Crystal & Symmetry & System & Theory & Result \\
\hline
Hf5TiCr2N8 & I4/mmm & - & PET-OMat-S (machine-learned potential) & Voigt–Reuss–Hill shear modulus 133.1 GPa; Young's modulus E in the Hill approximation 338.7 GPa; largest normal-mode wavenumber at the simulation cell's Brillouin-zone center 639.4 cm⁻¹; ΔE$_{mix}$ vs. P4/mmm Ti$_3$CrN$_4$ and P4/mmm Hf$_3$CrN$_4$ 4.224 meV atom⁻¹; polycrystalline Poisson's ratio ν (Hill average) 0.273; speed of sound (longitudinal, polycrystalline) 6.219 km s⁻¹ \\
magnesium telluride & - & (10$\bar{1}$0) slab, thickness ≈ 12 Å, S substituted for the outermost Te & PBE & ionization potential 5.68 eV \\